Computed values

At the r2SCAN ΔSCF level, an O–Hf defect pair (O(i)–Hf(La)) in A-type La2O3 (charge -1, atom: O with 1 Hf at 1.95 Å, 1 O at 2.42 Å and 3 La at 2.52 to 2.53 Å, part of the defect) (remark: such values missed their lab check) shows a ΔEB(O 1s) relative to the perfect-crystal O site average of -0.46 eV, an initial-state contribution to the O 1s core-level shift relative to the average over O sites in the perfect crystal of -0.70 eV and a final-state contribution to the O 1s core-level shift relative to the average over O sites in the perfect crystal of 0.24 eV.
At the HSE06 level, As-site F (F(As)) in zinc blende AsGa (net spin 0 μB at charge +2 and 1 μB at charge +1) (remark: one charge is never the lowest (negative U)) shows a (2+/1+) level relative to the valence band maximum of 0.79 eV and a (2+/1+) level's depth below the conduction band minimum of 0.56 eV.